{"formula": "transition state of the gas-phase ligand exchange Cu(acac)2 + Al(CH3)3 → Cu(acac)(CH3) + Al(acac)(CH3)2", "case": "doublet path; acac: acetylacetonate", "xc": "ωB97X-D3(BJ)", "total spin population on the atoms of the first reactant": 0.84}
{"formula": "transition state of the gas-phase oxygen transfer IrCp + N2O → IrOCp + N2", "case": "S = 1 pathway", "xc": "ωB97X-D3(BJ)", "total spin population on the atoms of the first reactant": 1.06}
{"formula": "transition state of the gas-phase reaction CoCp(CO)2 + SiH(OSiH3)3 → CoH(CO)2 + Si(OSiH3)3(cyclo[CHCHCHCHCH])", "case": "triplet path; second reactant: a molecular model of a hydride; surface modeled: silica", "xc": "ωB97X-D3(BJ)", "total spin population on the atoms of the first reactant": 1.94}
{"formula": "reactant complex of the gas-phase abstraction SiH(N(CH3)2)3 + Cl → Si(N(CH3)2)3 + HCl", "case": "spin multiplicity 2", "xc": "ωB97X-D3(BJ)", "total spin population on the atoms of the first reactant": 0.49}